DFT results

Crystal; System; Functional; r_Al–H (forming bond) [Å]; Mayer bond order of the developing aluminum–hydrogen bond
transition state of the gas-phase ligand exchange GeH4 + Al(N(CH3)2)3 → GeH3N(CH3)2 + AlH(N(CH3)2)2; singlet path; ωB97X-D3(BJ); 1.76; 0.46